{"compound": "CsCuS", "space_group": "Cmcm", "method": "r2SCAN + SOC", "valence spin splitting [meV]": 0.00, "valence spin splitting coefficient α [eV Å]": 0.00, "conduction spin splitting [meV]": 0.00, "conduction spin splitting coefficient α [eV Å]": 0.00}
{"compound": "Ti2RhPdGa2", "space_group": "P-6m2", "method": "DFT-r2SCAN", "nearest neighbours (Pd–Ga) [Å]": 2.54, "nearest neighbours (Rh–Ga) [Å]": 2.54, "nearest neighbours (Ti–Ti) [Å]": 2.54}